Calculated properties

Formula; Symmetry; System; Theory; Shortest O-Al interatomic distance [Å]
CuAl2; I4/mcm; Si-O pair (Si on Cu's site and interstitial O), θ phase structure, 96-site supercell, 3.82 Å apart, sharing 1 host neighbour, O beside 4 Al; r2SCAN meta-GGA; 1.91